DFT results

Within LDA, polar Pca2₁ Hf₀.₅Zr₀.₅O₂ containing Ca on 3.12% of cation sites together with compensating O-site vacancies on 1.56% of O sites ((111) film, -3% biaxial strain, one Zr₁₆Hf₁₅CaO₆₃ SQS, lowest-barrier unconstrained switching path found, 32 f.u.) (remark: not checked against measurements) is found to have a barrier height for polarization switching of 23.3 meV per formula unit.

Substitutional indium in Ni was studied in GGA-PBEsol (remark: the same calculation in RPBE missed its lab check), where its defect relaxation volume equals 8.4 Å³, its rate of change of formation energy with (111) in-plane biaxial tensile strain equals -168 meV/% and its strain coefficient of the formation energy for uniaxial stress along [100], tension positive equals -33 meV/%.

Within HSE06 on r2SCAN geometries, an O atom (bonded to 2 In and 2 Zn; 3.20 Å from the defect) at an O vacancy holding two H (charge 0; as two H on metals; the missing O was bonded to 2 In and 2 Zn; nearest metals In at 2.2 Å, In at 2.2 Å, Zn at 2.6 Å, Zn at 3.1 Å and In at 3.7 Å) in a-In–Ga–Zn–O with cation ratio In:Ga:Zn = 2:1:2 (remark: such values missed their lab check; a learned potential made the glass) is found to have a ¹⁷O NMR quadrupolar coupling parameter C_Q of 2.26 MHz.

Within ωB97M-V//r2SCAN+rVV10, the reaction O-H* + HfCl4 → O-HfCl3* + HCl on hydroxylated (0001) face of hexagonal La₂O₃ at an areal OH density of 10.0 nm⁻² (simulation cell cross-section 1.20 nm²) (remark: not checked against measurements; other bonds change too; the slab has a lower form; the surface has many forms, and lower ones may exist) is found to have an E(adsorbed products) − E(separated reactants) of -2.74 eV, an energy of the separated products relative to the separated reactants of -2.29 eV and an energy required to desorb the gaseous product of 0.46 eV.

Within B3LYP-D4/C-PCM, Zr–O bond rupture upon HF₂⁻ attack on the Zr-silicate model compound Zr(OH)₃-OSi(OH)₃ in aqueous media (3 additional explicit water molecules, 1 M etchant, pathway in which the metal first binds the incoming group) (remark: this method missed its lab check; the metal has fewer neighbors than in many solids, so may react far more easily than its film; the metal may hold too few waters; ωB97M-V's barriers on metals are below measured ones; forms with a further bridge, which can be much lower, were left out) is found to have a Gibbs free energy at 25 °C of the upper point relative to the lower point (points taken from the ωB97M-V barrier) of 54.4 kJ mol⁻¹.

atomic I adsorbed on Si-terminated PtSi(011) (axes b < a < c) precovered with 3.8 CH2CHCH2 per nm² (1.58 nm² cell) was studied in rev-vdW-DF2 (remark: this method missed its lab check on clean surfaces), where its binding energy to the surface (negative if bound) equals -2.47 eV and its ΔE_ads relative to the clean surface (positive = weaker adsorption) equals 0.25 eV.

Within r2SCAN ΔSCF on r2SCAN+rVV10 geometries, a Si atom (in Cl2HSi; bonded to H and 2 Cl, and to 2 O of the surface) of reacted SiHCl3 (split into Cl2HSi (on O and Zr) and Cl (on Zr)) on hydroxylated monoclinic ZrO₂(-111) surface (4.5 bridging OH/nm²) (areal coverage of 0.75 per square nanometer) (remark: not checked against measurements; other products may be lower) is found to have a shift in silicon 2p3/2 binding energy from that of silicon bonded to H and 3 Cl in SiHCl₃ vapour of -2.49 eV, an initial-state part of the Si 2p3/2 shift (relative to Si bonded to H and 3 Cl in gaseous SiHCl3) of -1.02 eV and a final-state (screening) part of the Si 2p3/2 shift (relative to Si bonded to H and 3 Cl in gaseous SiHCl3) of -1.47 eV.

Zn on Ga's site next to Zn on Ga's site in InGaZnO4 (space group P2/m) (Ga and Zn ordered in rows, charge 0, spin 1, about C2h symmetry, nucleus: Zn with 5 O at 1.96 to 2.20 Å, 2.04 Å from the atom with the most spin, mean of 4 alike) was studied in PBEsol on HSE06 geometries (remark: a mean over unlike nuclei or directions; not a gapped ground state in this method), where its quadrupole coupling constant of ⁶⁷Zn equals 9.52 MHz and its net spin within the atom's Voronoi cell equals 0.025 electrons.

the Σ3 (111) symmetric tilt grain boundary about the [1-10] axis in CsCl-type RuAl, with an interstitial C (1.62 solutes per nm² of boundary) was studied in GGA-PBEsol (remark: not checked against measurements; the solute's site lies off the boundary plane), where its lowest segregation energy relative to the same kind of site in bulk RuAl (negative if bound) equals 0.28 eV.

neodymium-doped tetragonal Hf₀.₅Zr₀.₅O₂ (space group P42/nmc) with Nd on 18.8% of its cation sites and compensating vacancies on 4.69% of its O sites (no applied stress, one SQS realization with cell contents Hf₁₃Zr₁₃Nd₆O₆₁) was studied in r2SCAN+rVV10 (remark: the tetragonal cell is distorted, and is tetragonal only on average; nearer to cubic than to tetragonal), where its cell volume divided by the number of cation sites equals 34.65 Å³.

CH2CN adsorbed on N/Ti-terminated TiN(100) was studied in rev-vdW-DF2 (remark: this method missed its lab check), where its formation energy taking CH₄(g), NH₃(g) and H₂(g) as reference states equals 2.56 eV.

Within HSE, single hydrogen atom at an oxygen vacancy site in a-In₂O₃ (average over sites, Fermi energy at the conduction band bottom, with respect to ½O₂ and ½H₂) (remark: a learned potential made the glass; not checked against measurements; only 7 of 21 sites gave a value; some of its traps are shallow in r2SCAN, and may ionise in a larger cell) is found to have an energy required to form the defect in charge state -1 of 4.71 eV.

LaCuGe2 (space group Cmcm) (r2SCAN structure, axes c < a < b) was studied in LAK + Boltzmann transport with a constant mean free path (remark: the same calculation in r2SCAN missed its lab check; the mean Hall coefficient's sign depends on the scattering that is assumed; so anisotropic that a polycrystal's value can lie far from the mean), where its ordinary low-field Hall coefficient RH for B ∥ a at 295 K (negative for electrons) equals 1.16 ×10⁻¹⁰ m³/C, its ordinary Hall effect (OHE) coefficient in a weak b-axis magnetic field at 295 K (negative for electrons) equals -1.75 ×10⁻¹⁰ m³/C, its RH (ordinary, B → 0, B ∥ c, T = 295 K, negative if electron-like) equals -0.499 ×10⁻¹⁰ m³/C and its direction-averaged ordinary low-field Hall coefficient RH at 295 K (negative for electrons) equals -0.365 ×10⁻¹⁰ m³/C.

An O atom (in C5H9O2; bonded to C, and to Hf of the surface; one of 2 alike) of reacted tBuCOOH (split into C5H9O2 (on Hf) and H (on O)) on amorphous HfO₂ with a surface OH density of 6.7 nm⁻² (areal coverage of 0.84 per square nanometer) was studied in r2SCAN ΔSCF on r2SCAN+rVV10 geometries (remark: its lab check passed, but had no case like this; one small patch, and a learned potential made the glass; other products may be lower), where its O 1s BE (vs. E_vac of the adsorbate-free surface, one-point calibration to experiment) equals 536.22 eV, its O 1s chemical shift referenced to the substrate's own O 1s line equals 1.87 eV, its initial-state O 1s chemical shift referenced to the substrate signal equals 0.91 eV and its O 1s XPS shift due to final-state effects, measured from the substrate's own peak equals 0.96 eV.

Within r2SCAN+rVV10, 6-atom Ag cluster on clean Ge(100), p(2×2) asymmetric-dimer reconstruction (energetically best arrangement flat on the substrate) is found to have a min. d(Ag–Ag), intracluster of 2.73 Å, a shortest bond length to surface Ge of 2.61 Å, a Q_Bader of the cluster of 0.24 e, a Hirshfeld net spin population N↑ − N↓ of the cluster of 0.0 μB and a cluster–support adhesion energy, E_adh (gas-phase cluster fixed in the adsorbed geometry as reference, positive for binding) of 8.08 eV.

Within r2SCAN+rVV10, NH₂ precursor or reactant on an unpassivated α-MoO₃(010) surface (not dissociated, surface concentration 0.77E14 cm-2) is found to have an adsorption-induced deformation energy of the surface of 2.43 eV, an adsorbate distortion energy of 0.09 eV, an interaction energy of the strained adsorbate and surface in the distortion/interaction analysis of -3.58 eV, a non-local dispersion part of the adsorption energy of -0.15 eV, a ΔZPE_ads of 0.28 eV and a maximum adsorbate vibrational wavenumber (harmonic approximation) of 3508 1/cm.